crystal; symmetry; theory; result
TlScCr2O8; P-3m1; r2SCAN meta-GGA; "electron density of states mass 5.9 m_e; effective density of conduction states at 300 K 3.6e+20 per cm³; distance to the next conduction band 0.00 eV; hole mass 2.9 m_e; hole density of states mass 4.9 m_e; effective density of valence states at 300 K 2.7e+20 per cm³"
cubic NpNaFr2Cl6; Fm-3m; r2SCAN+rVV10; "electron density of states mass 23 m_e; effective density of conduction states at 300 K 2.7e+21 per cm³; distance to the next conduction band of its spin 0.00 eV; distance to the conduction bottom of the other spin 0.82 eV; hole mass 17 m_e; hole density of states mass 16 m_e"
rhombohedral NiHgF6; R-3; r2SCAN+U; "electron density of states mass 8.8 m_e; effective density of conduction states at 300 K 6.5e+20 per cm³; distance to the next conduction band 0.30 eV; hole mass 5.2 m_e; hole density of states mass 10 m_e; effective density of valence states at 300 K 8.5e+20 per cm³"
rhombohedral Mg2CdBr6·12H2O; R-3; r2SCAN+rVV10; "electron density of states mass 0.52 m_e; effective density of conduction states at 300 K 9.3e+18 per cm³; distance to the next conduction band 1.63 eV; hole mass 22 m_e; hole density of states mass 17 m_e; effective density of valence states at 300 K 1.8e+21 per cm³"
rhombohedral Ta3CrMg3N8; R-3m; r2SCAN meta-GGA; "electron density of states mass 0.94 m_e; effective density of conduction states at 300 K 2.3e+19 per cm³; distance to the next conduction band of its spin 0.00 eV; hole mass 1.6 m_e; hole density of states mass 1.6 m_e; effective density of valence states at 300 K 5.2e+19 per cm³"
trigonal InCeSrBr6; P-31c; r2SCAN+U; "electron density of states mass 30 m_e; effective density of conduction states at 300 K 4.2e+21 per cm³; distance to the next conduction band of its spin 0.00 eV; distance to the conduction bottom of the other spin 0.85 eV; hole density of states mass 18 m_e; effective density of valence states at 300 K 1.9e+21 per cm³"
orthoferrite SmFeO3; Pnma; r2SCAN+U; "electron density of states mass 3.5 m_e; effective density of conduction states at 300 K 1.6e+20 per cm³; distance to the next conduction band of its spin 0.01 eV; hole mass 1.9 m_e; hole density of states mass 2.1 m_e; effective density of valence states at 300 K 7.5e+19 per cm³"
monoclinic TlK2RbBr4; P2/m; r2SCAN+rVV10; "electron density of states mass 0.69 m_e; effective density of conduction states at 300 K 1.4e+19 per cm³; distance to the next conduction band 0.75 eV; hole mass 3.2 m_e; hole density of states mass 4.4 m_e; effective density of valence states at 300 K 2.4e+20 per cm³"